Simulation summary

According to r2SCAN meta-GGA, Bi2ScAlO6 in R3 has a static dielectric constant of 41.3.
At the r2SCAN meta-GGA level, B2O3 in Fdd2 shows a static dielectric constant of 3.8. When B2O3 (amorphous) is measured, the static permittivity is 3.2 (trace sodium oxide impurity).
At the r2SCAN meta-GGA level, NaGaS2 in I4/mcm shows a static dielectric constant of 12.0.
According to r2SCAN meta-GGA, ordered Sr0.5Ca0.5ZrO3 in P21/m has a static dielectric constant of 39.4.
At the r2SCAN+rVV10 level, CsCdAuSe2 in Cmme shows a static dielectric constant of 9.4.
According to r2SCAN meta-GGA, TbBiNb2O8 in C2 has a static dielectric constant of 33.5.
According to r2SCAN meta-GGA, LuZrO3F in P21 has a static dielectric constant of 17.4.
At the r2SCAN meta-GGA level, ThGeP2N6 in P1 shows a static dielectric constant of 22.8.